Simulation summary

* monoclinic Sb₂OF₈ (012) surface (space group P2/c): r²SCAN+rVV10 specific surface energy 0.16 J/m²
* monoclinic CuNa₄TeO₆ (021) surface (space group C2/c): DFT (r2SCAN) specific surface energy 0.83 J/m²
* La2Au17 (space group R-3m), (01-12) surface: DFT (r2SCAN) specific surface energy 0.88 J/m²
* orthorhombic Ga₄Cu₄Hf₃ (001) surface (space group Immm): DFT (r2SCAN) specific surface energy 2.02 J/m²